Compound & Symmetry & System & Method & Partial charge on nickel from Bader analysis [e] & Ni site moment, m(Ni) [Bohr magnetons] & Relaxation volume [Å3] & Shortest Ni-Al interatomic distance [Å] \\
\hline
PtAl$_{2}$ & Fm$\bar{3}$m & Ni replacing Pt & r2SCAN & -3.60 & 0 & -6.5 & 2.46 \\